{"compound": "Ga3AlN4", "space_group": "Pm", "system": "33% unlike-species pairs, Pm ordering", "method": "SevenNet-0 (machine-learned potential)", "E_rel (reference: Pm ordering, 38% unlike pairs) [meV per atom]": 0.766}